DFT results

* monoclinic lead(II) selenate [P2₁/c], (001) surface plane, 3.5 Å film: r2SCAN+rVV10 specific surface energy 0.42 J m-2
* tetragonal Fe₃Co₂ intermetallic [I4/mmm]: MACE-MPA-0 (machine-learned potential) formation energy -0.05 eV/atom
* tetragonal Ta₂Co intermetallic [I4/mcm], Bi incorporated on the Ta sublattice, 1 in 16: HSEsol N(E) within ~0.4 eV of E_F 0.626 states/eV per atom
* rhombohedral Sc₂ZnO₄ (scandium zinc oxide) [R3m], Ti incorporated on the Sc sublattice (4-fold site), 1 in 8: HSE06 net spin magnetic moment per cell 1 Bohr magnetons, largest on-site spin moment 0.871 Bohr magnetons
* tetragonal ordered Cd₀.₈Zn₀.₂Te [I4̄]: r2SCAN+D4 direction-averaged hole mass m_h (harmonic mean) 0.211 m_e
* In4P3Sb [P1]: r2SCAN calculated energy gap between occupied and unoccupied states 0.180 eV
* epsilon-dititanium nitride [P4₂/mnm], (101) surface plane, 10.2 Å film: SevenNet-l3i5 (machine-learned potential) specific surface energy 1.71 J m-2
* trigonal TaVCSi [P3̄m1], neutral Ta vacancy, 32-atom cell, from the pure elements: PBEsol formation energy 2.96 eV
* monoclinic GaAl₄InTe₃Se₃ [Cm]: HSE06+D3(BJ) calculated VBM–CBM gap 2.03 eV
* Au6In5Bi [R32]: PET-OMat-S (machine-learned potential) formation energy -0.21 eV/atom
* ScZr3Sb2P2 [Cm]: r2SCAN unit cell dimension a 6.658 Å, b-axis lattice constant 3.844 Å, c-axis length 13.39 Å, mass density 6.048 g/cm3, nearest-neighbor distance averaged over all atoms 2.703 Å, mean nearest-neighbour (NN) distance of scandium for a coordination number of 3 2.626 Å
* trigonal LaH₆P₃O₁₂ [P3], As incorporated on the P sublattice, 1 in 9: rVV10 (remark: doubtful: it includes the strain energy of another functional's geometry) substitution energy E_sub 4.05 eV